DFT-r2SCAN predicts that monoclinic La2CuGe2 (No. 12) has a minimum copper–germanium bond distance d_min of 2.47 Å and a minimum lanthanum–germanium bond distance d_min of 3.14 Å.

DFT-r2SCAN gives orthorhombic TaNiAl (No. 74) a Ni–Ni nearest-neighbor distance of 2.43 Å, a minimum nickel–aluminum bond distance d_min of 2.44 Å and a minimum tantalum–nickel bond distance d_min of 2.84 Å.

DFT-r2SCAN predicts that Cs2RbZnF6 (Fm-3m) has a minimum zinc–fluorine bond distance d_min of 1.94 Å, a minimum rubidium–fluorine bond distance d_min of 2.64 Å and a minimum cesium–fluorine bond distance d_min of 3.26 Å.

DFT-r2SCAN gives FePt2Au (P4/mmm) a minimum iron–platinum bond distance d_min of 2.62 Å and an Au–Au nearest-neighbor distance of 2.85 Å.

DFT-r2SCAN gives tetragonal Y3Ir5B2 (No. 127) a minimum iridium–boron bond distance d_min of 2.23 Å, a minimum yttrium–boron bond distance d_min of 2.87 Å and a minimum yttrium–iridium bond distance d_min of 2.90 Å.

DFT-r2SCAN gives orthorhombic PdAl2 (No. 62) a minimum palladium–aluminum bond distance d_min of 2.53 Å.

DFT-r2SCAN gives tetragonal Cr3MnNi12 (No. 123) a minimum chromium–nickel bond distance d_min of 2.49 Å and a minimum manganese–nickel bond distance d_min of 2.50 Å.

r2SCAN+rVV10 predicts that monoclinic Cs2KPaSe4 (No. 10) has a minimum protactinium–selenium bond distance d_min of 2.69 Å, a minimum potassium–selenium bond distance d_min of 3.22 Å and a minimum cesium–selenium bond distance d_min of 3.48 Å.

DFT-r2SCAN gives Y3Ag4Ge4 (Immm) a minimum silver–germanium bond distance d_min of 2.59 Å and a minimum yttrium–germanium bond distance d_min of 3.11 Å.

r2SCAN+rVV10 gives triclinic Ag(C6H6N4)(PF6) (No. 2) a minimum nitrogen–hydrogen bond distance d_min of 1.01 Å, a minimum carbon–hydrogen bond distance d_min of 1.08 Å, a minimum carbon–nitrogen bond distance d_min of 1.33 Å, a C–C nearest-neighbor distance of 1.39 Å, a minimum phosphorus–fluorine bond distance d_min of 1.61 Å and a minimum silver–nitrogen bond distance d_min of 2.09 Å.

DFT-r2SCAN predicts that orthorhombic Mg6AlSn (No. 38) has a Mg–Mg nearest-neighbor distance of 3.06 Å, a minimum magnesium–aluminum bond distance d_min of 3.09 Å and a minimum magnesium–tin bond distance d_min of 3.12 Å.

DFT-r2SCAN gives BaSrSi (F-43m) a minimum barium–silicon bond distance d_min of 3.39 Å and a minimum strontium–silicon bond distance d_min of 3.39 Å.

DFT-r2SCAN gives YMg2 (Fd-3m) a Mg–Mg nearest-neighbor distance of 3.02 Å and a minimum yttrium–magnesium bond distance d_min of 3.54 Å.

DFT-r2SCAN predicts that tetragonal La8Rh5Pd (No. 82) has a minimum lanthanum–rhodium bond distance d_min of 2.80 Å and a minimum lanthanum–palladium bond distance d_min of 2.93 Å.

DFT-r2SCAN gives orthorhombic MnPd2Te2 (No. 72) a minimum manganese–palladium bond distance d_min of 2.76 Å and a minimum manganese–tellurium bond distance d_min of 2.78 Å.

DFT-r2SCAN predicts that triclinic KLi3TiO4 (No. 2) has a minimum titanium–oxygen bond distance d_min of 1.82 Å, a minimum lithium–oxygen bond distance d_min of 1.92 Å and a minimum potassium–oxygen bond distance d_min of 2.72 Å.

DFT-r2SCAN predicts that cubic PtSnS (No. 198) has a minimum platinum–sulfur bond distance d_min of 2.51 Å and a minimum tin–sulfur bond distance d_min of 2.54 Å.

DFT-r2SCAN predicts that SrErIO6 (P-31c) has a minimum iodine–oxygen bond distance d_min of 1.88 Å, a minimum erbium–oxygen bond distance d_min of 2.24 Å and a minimum strontium–oxygen bond distance d_min of 2.55 Å.

DFT-r2SCAN gives orthorhombic MgFe5Rh6 (No. 71) a minimum iron–rhodium bond distance d_min of 2.58 Å and a minimum magnesium–rhodium bond distance d_min of 2.63 Å.

DFT-r2SCAN predicts that LaTiNbIr2 (I-4m2) has a minimum niobium–iridium bond distance d_min of 2.57 Å, a minimum titanium–iridium bond distance d_min of 2.57 Å and a minimum lanthanum–iridium bond distance d_min of 3.39 Å.

DFT-r2SCAN predicts that Pu2Rh3Ga (R-3m) has a minimum rhodium–gallium bond distance d_min of 2.54 Å and a minimum plutonium–rhodium bond distance d_min of 2.92 Å.

DFT-r2SCAN predicts that trigonal LaInTeO6 (No. 149) has a minimum tellurium–oxygen bond distance d_min of 1.93 Å, a minimum indium–oxygen bond distance d_min of 2.16 Å and a minimum lanthanum–oxygen bond distance d_min of 2.46 Å.

r2SCAN+rVV10 predicts that monoclinic Sc4Bi2SbSe (No. 10) has a minimum scandium–selenium bond distance d_min of 2.83 Å, a minimum scandium–antimony bond distance d_min of 2.88 Å and a minimum scandium–bismuth bond distance d_min of 2.94 Å.

DFT-r2SCAN predicts that hexagonal Ti4HgGaN2 (No. 187) has a minimum titanium–nitrogen bond distance d_min of 2.07 Å, a minimum titanium–gallium bond distance d_min of 2.77 Å and a minimum titanium–mercury bond distance d_min of 2.94 Å.

DFT-r2SCAN predicts that rhombohedral V3Cr3As2 (No. 155) has a minimum vanadium–chromium bond distance d_min of 2.31 Å and a minimum chromium–arsenic bond distance d_min of 2.58 Å.

DFT-r2SCAN gives monoclinic CdGe(PO4)2 (No. 12) a minimum phosphorus–oxygen bond distance d_min of 1.50 Å, a minimum germanium–oxygen bond distance d_min of 1.82 Å and a minimum cadmium–oxygen bond distance d_min of 2.19 Å.

r2SCAN+U gives MgCoPdO4 (Imma) a minimum magnesium–oxygen bond distance d_min of 1.96 Å, a minimum palladium–oxygen bond distance d_min of 2.01 Å and a minimum cobalt–oxygen bond distance d_min of 2.04 Å.

r2SCAN+rVV10 gives triclinic C24H24Cl6Sb (No. 2) a minimum carbon–hydrogen bond distance d_min of 1.08 Å, a C–C nearest-neighbor distance of 1.38 Å and a minimum antimony–chlorine bond distance d_min of 2.38 Å.

DFT-r2SCAN predicts that orthorhombic Sr3O2F (No. 63) has a minimum strontium–oxygen bond distance d_min of 2.45 Å and a minimum strontium–fluorine bond distance d_min of 2.56 Å.

DFT-r2SCAN predicts that monoclinic barium bismuthate (No. 12) has a minimum bismuth–oxygen bond distance d_min of 2.13 Å and a minimum barium–oxygen bond distance d_min of 2.70 Å.

r2SCAN+rVV10 gives orthorhombic TlBa2YS5 (No. 36) a minimum thallium–sulfur bond distance d_min of 2.45 Å, a minimum yttrium–sulfur bond distance d_min of 2.65 Å and a minimum barium–sulfur bond distance d_min of 3.13 Å.

DFT-r2SCAN gives TiNbMnRu (P4mm) a minimum niobium–manganese bond distance d_min of 2.62 Å, a minimum titanium–manganese bond distance d_min of 2.62 Å and a minimum titanium–ruthenium bond distance d_min of 2.66 Å.